PVC2 [P63mc, hexagonal] | PBE+D3(BJ) | D_calc 4.279 g/cm³ | average nearest-neighbor distance 1.828 angstrom | unit-cell parameter a 2.932 angstrom | unit-cell edge length c 11.04 angstrom | average of the 3 shortest interatomic distances from the P site 1.806 angstrom
Co6ZrPtGe5 [P-6m2, hexagonal] | PBEsol | D_calc 9.890 g/cm³ | average nearest-neighbor distance 2.443 angstrom | unit-cell parameter a 4.950 angstrom | unit-cell edge length c 7.938 angstrom | average of the 6 shortest interatomic distances from the Pt site 2.524 angstrom
TiWS2Se2 [P3m1, trigonal] | r²SCAN+D3(BJ) | D_calc 6.337 g/cm³ | average nearest-neighbor distance 2.467 angstrom | unit-cell parameter a 3.305 angstrom | unit-cell edge length c 25.14 angstrom | average of the 6 shortest interatomic distances from the Ti site 2.496 angstrom
PbZn2SeTe2 [Imm2, orthorhombic] | r²SCAN | D_calc 5.848 g/cm³ | average nearest-neighbor distance 2.654 angstrom | unit-cell parameter a 4.302 angstrom | lattice parameter b 4.447 angstrom | unit-cell edge length c 19.95 angstrom | average of the 4 shortest interatomic distances from the Zn site 2.621 angstrom
Pb3SeTe2 [P-6m2] | PBEsol | D_calc 8.295 g/cm³ | average nearest-neighbor distance 3.153 angstrom | unit-cell parameter a 4.383 angstrom | unit-cell edge length c 11.50 angstrom | mean radius of the first coordination shell around the lead site 3.215 angstrom
NaCl-type silver chloride, +0.5% biaxial strain in the (001) plane | LDA | D_calc 6.171 g/cm³ | average nearest-neighbor distance 2.663 angstrom | minimum distance from Cl to its nearest neighbors 2.663 angstrom | longest Cl bond length in the first coordination shell 2.691 angstrom | perpendicular strain ε⊥ along the (001) normal -0.530 % [lab value: unstrained AgCl (cerargyrite, Fm-3m): density 5.6 g/cm³]
MnFePtPd [Pmmm, orthorhombic] | PBEsol | D_calc 12.67 g/cm³ | average nearest-neighbor distance 2.650 angstrom | unit-cell parameter a 3.666 angstrom | lattice parameter b 3.828 angstrom | unit-cell edge length c 3.849 angstrom | average of the 12 shortest interatomic distances from the Pd site 2.674 angstrom
Sr2HfNbO6 [P4/mmm, tetragonal] | PBEsol | D_calc 6.743 g/cm³ | average nearest-neighbor distance 2.187 angstrom | unit-cell parameter a 4.056 angstrom | unit-cell edge length c 8.124 angstrom | average of the 6 shortest interatomic distances from the Nb site 2.021 angstrom
SbAlSe2Te [R3m, rhombohedral] | PBE+D3(BJ) | D_calc 5.694 g/cm³ | average nearest-neighbor distance 2.733 angstrom | unit-cell parameter a 3.949 angstrom | unit-cell edge length c 28.14 angstrom | average of the 6 shortest interatomic distances from the Al site 2.719 angstrom
RuCoIrSi6 [I4mm, tetragonal] | PBE | D_calc 6.619 g/cm³ | average nearest-neighbor distance 2.383 angstrom | unit-cell parameter a 3.828 angstrom | unit-cell edge length c 17.83 angstrom | average of the 8 shortest interatomic distances from the Ir site 2.482 angstrom
LaPd3Se4 [Pm-3n], +1.5% biaxial strain in the (110) plane | PBE | D_calc 7.021 g/cm³ | average nearest-neighbor distance 2.594 angstrom | minimum distance from Se to its nearest neighbors 2.522 angstrom | longest Se bond length in the first coordination shell 2.534 angstrom | perpendicular strain ε⊥ along the (110) normal -1.725 %
AgTaNbMo3 [Cmm2, orthorhombic] | LDA | D_calc 11.64 g/cm³ | average nearest-neighbor distance 2.707 angstrom | unit-cell parameter a 3.189 angstrom | lattice parameter b 4.375 angstrom | unit-cell edge length c 13.69 angstrom | average of the 14 shortest interatomic distances from the Ag site 2.941 angstrom
GePbC [P3m1, trigonal] | PBEsol | D_calc 8.323 g/cm³ | average nearest-neighbor distance 2.168 angstrom | unit-cell parameter a 3.405 angstrom | unit-cell edge length c 11.59 angstrom | average of the 4 shortest interatomic distances from the Pb site 2.761 angstrom
MnCoSi [F-43m] | PBEsol | D_calc 6.161 g/cm³ | average nearest-neighbor distance 2.316 angstrom | unit-cell parameter a 5.349 angstrom | average of the 8 shortest interatomic distances from the Si site 2.316 angstrom
ScGaN2 [R-3m] | PBEsol | D_calc 5.749 g/cm³ | average nearest-neighbor distance 2.163 angstrom | unit-cell parameter a 3.109 angstrom | unit-cell edge length c 14.77 angstrom | average of the 6 shortest interatomic distances from the Ga site 2.150 angstrom
Cu2O (copper(I) oxide) [Cmcm, orthorhombic] | r²SCAN | D_calc 6.060 g/cm³ | average nearest-neighbor distance 1.856 angstrom | unit-cell parameter a 3.692 angstrom | lattice parameter b 7.214 angstrom | unit-cell edge length c 5.889 angstrom | average of the 5 shortest interatomic distances from the O site 2.116 angstrom [lab value: Cu2O (cubic, Pn-3m): density 6 g/cm³ (298 K)]